{"formula": "TiMnTe₄", "sg": "P3̄m1, no. 164", "case": "at 2 GPa", "xc": "r²SCAN+rVV10", "density of states within about 0.2 eV of the Fermi level [states/eV per atom]": 0.499, "spin polarisation near the Fermi level [%]": 47.75, "largest spin moment on one atom [μB]": 3.543}
{"formula": "Mo6IrCu", "sg": "Pm-3", "xc": "PBEsol", "density of states within about 0.2 eV of the Fermi level [states/eV per atom]": 1.085, "shear modulus (Hill average) [GPa]": 93.27, "Young's modulus (Hill average) [GPa]": 251.8, "elastic constant C11 [GPa]": 499.8, "elastic constant C12 [GPa]": 169.6, "elastic constant C44 [GPa]": 62.39}
{"formula": "Zr₂Ru", "sg": "I4/mmm, no. 139", "xc": "PBEsol", "density of states within about 0.2 eV of the Fermi level [states/eV per atom]": 0.936, "mean Fermi velocity [10⁵ m/s]": 3.447, "shear modulus (Hill average) [GPa]": 65.59, "Young's modulus (Hill average) [GPa]": 171.7, "elastic constant C11 [GPa]": 274.4, "elastic constant C12 [GPa]": 97.50}
{"formula": "Co₂In₂Ge", "sg": "P3̄m1, no. 164", "xc": "r2SCAN", "density of states within about 0.2 eV of the Fermi level [states/eV per atom]": 0.711}
{"formula": "Ir6Al2B", "sg": "Fm-3m", "xc": "HSE06", "density of states within about 0.2 eV of the Fermi level [states/eV per atom]": 0.341}
{"formula": "TaPt₂", "sg": "Immm, no. 71", "case": "+3.6% shear strain between [100] and [010]", "xc": "PBEsol", "density of states within about 0.2 eV of the Fermi level [states/eV per atom]": 0.509, "mean Fermi velocity [10⁵ m/s]": 6.202, "energy relative to the unstrained cell [meV/atom]": 10.30, "shear stress [GPa]": 5.897}
{"formula": "1T-chromium ditelluride", "sg": "P3̄m1, no. 164", "xc": "BEEF-vdW", "density of states within about 0.2 eV of the Fermi level [states/eV per atom]": 0.524, "mean Fermi velocity [10⁵ m/s]": 5.075, "spin polarisation near the Fermi level [%]": 41.43, "largest spin moment on one atom [μB]": 2.863}
{"formula": "YLaPdCu", "sg": "F-43m", "xc": "PBEsol", "density of states within about 0.2 eV of the Fermi level [states/eV per atom]": 0.776, "mean Fermi velocity [10⁵ m/s]": 4.264, "shear modulus (Hill average) [GPa]": 22.23, "Young's modulus (Hill average) [GPa]": 60.89, "elastic constant C11 [GPa]": 110.1, "elastic constant C12 [GPa]": 61.51}
{"formula": "Sc₄Sb₃S", "sg": "Cmmm, no. 65", "case": "on the lattice of Sc4As3S", "xc": "AM05+SOC", "density of states within about 0.2 eV of the Fermi level [states/eV per atom]": 0.326}
{"formula": "Ti4Zn", "sg": "I4/mmm", "case": "+2.4% biaxial strain in the (100) plane, other dimensions held", "xc": "r²SCAN+D3(BJ)-ATM", "density of states within about 0.2 eV of the Fermi level [states/eV per atom]": 1.238, "energy relative to the unstrained cell [meV/atom]": 15.49, "mean in-plane stress, positive in tension [GPa]": 6.054}
{"formula": "PtAg₃", "sg": "Pm3̄m, no. 221", "case": "+2% uniaxial strain along [111]", "xc": "HSE06", "density of states within about 0.2 eV of the Fermi level [states/eV per atom]": 0.248, "mean Fermi velocity [10⁵ m/s]": 11.03, "energy relative to the unstrained cell [meV/atom]": 2.678, "uniaxial stress, positive in tension [GPa]": 2.791}
{"formula": "TaZrN₂", "sg": "Pmc2₁, no. 26", "xc": "OFR2", "density of states within about 0.2 eV of the Fermi level [states/eV per atom]": 0.335}
{"formula": "Pb7Si3", "sg": "R3m", "xc": "PBEsol", "density of states within about 0.2 eV of the Fermi level [states/eV per atom]": 0.441}
{"formula": "TiMoZnAl", "sg": "Pmmm, no. 47", "case": "on the lattice of TiMoAuAl", "xc": "PBEsol", "density of states within about 0.2 eV of the Fermi level [states/eV per atom]": 0.538, "mean Fermi velocity [10⁵ m/s]": 4.163, "Drude plasma energy (mean over directions) [eV]": 4.561, "resistivity times mean free path, ρλ (mean over directions) [10⁻¹⁶ Ω m²]": 11.99}
{"formula": "Ir2In2B", "sg": "Immm", "case": "at 1.5 GPa", "xc": "HSE12", "density of states within about 0.2 eV of the Fermi level [states/eV per atom]": 0.252}
{"formula": "MnSnTaS₆", "sg": "P3m1, no. 156", "xc": "LDA (VWN)", "density of states within about 0.2 eV of the Fermi level [states/eV per atom]": 0.329, "spin polarisation near the Fermi level [%]": -32.35, "largest spin moment on one atom [μB]": 2.878}
{"formula": "Ti₄C₃", "sg": "Cmmm, no. 65", "xc": "vdW-DF2", "density of states within about 0.2 eV of the Fermi level [states/eV per atom]": 0.472}
{"formula": "VNb2", "sg": "I4/mmm", "case": "on the lattice of VW2", "xc": "PBEsol", "density of states within about 0.2 eV of the Fermi level [states/eV per atom]": 1.375, "mean Fermi velocity [10⁵ m/s]": 4.439, "Drude plasma energy (mean over directions) [eV]": 8.236, "Drude plasma energy (in the basal plane) [eV]": 8.469, "resistivity times mean free path, ρλ (mean over directions) [10⁻¹⁶ Ω m²]": 4.065, "resistivity times mean free path, ρλ (in the basal plane) [10⁻¹⁶ Ω m²]": 3.763}
{"formula": "PdAu₃", "sg": "I4/mmm, no. 139", "xc": "HSE06", "density of states within about 0.2 eV of the Fermi level [states/eV per atom]": 0.243}
{"formula": "SrMgPtGe₂", "sg": "I4̄m2, no. 119", "xc": "LDA", "density of states within about 0.2 eV of the Fermi level [states/eV per atom]": 0.347}
{"formula": "Zr₂Mo₃Ir", "sg": "R3̄m, no. 166", "xc": "r²SCAN-L", "density of states within about 0.2 eV of the Fermi level [states/eV per atom]": 0.772}
{"formula": "Ru2CoAl4", "sg": "R-3m", "xc": "rev-vdW-DF2", "density of states within about 0.2 eV of the Fermi level [states/eV per atom]": 0.517}
{"formula": "ordered Zr₁.₅Ti₁.₅Te₂", "sg": "Amm2, no. 38", "case": "+1% uniaxial strain along [100]", "xc": "LDA", "remark": "doubtful", "density of states within about 0.2 eV of the Fermi level [states/eV per atom]": 0.682}
{"formula": "MgTiAu2", "sg": "P63/mmc", "case": "on the lattice of MgScAu2", "xc": "PBEsol+SOC", "density of states within about 0.2 eV of the Fermi level [states/eV per atom]": 0.742}